Calculated properties

[r²SCAN+rVV10] fluorinated β-Ga2O3 (010) surface with an F coverage of 11.6 nm⁻², reaction Ga(OCH3)2* + F* → Ga vacancy + GaF(OCH3)2(g) at a top Ga atom (originally bonded to 3 F and 2 O), 1.37 nm^2 surface supercell (remark: not checked against measurements; the surface is metastable, as it has a lower form): desorption energy of the etch product = 5.69 eV
[r²SCAN on r²SCAN+rVV10 geometries] a-HfO2 (6.7 OH/nm²), F atom (bonded to Si; accepting an H bond from O; one of 2 alike) of intact adsorbed SiF4, coverage = 0.84/nm2 (remark: one small patch, and a learned potential made the glass): Bader charge of F (ground state) = -0.85 e, Bader charge of F (with the core hole, counting its charge) = -0.03 e, adsorbate's gain of Bader electrons with the core hole (which overstates the charge transfer) = 0.14, range of the initial-state F 1s shifts over the like atoms (highest less lowest) = 0.05 eV
[HSE06] silicon dangling bond with three oxygen neighbors close to the interface of nitrided SiO2 with Si(110), at a depth of 6.1 Å in amorphous SiO2 from interface 1 (remark: one site in one model; this method missed its lab check): transition level above valence band of Si (+1/0) = 0.36 eV
[RPBE//rev-vdW-DF2] NH3* + F* → NH2* + HF* step on the (111) surface of NiSi with mixed Ni/Si termination (remark: not checked against measurements): reaction energy (each species adsorbed separately) = 1.52 eV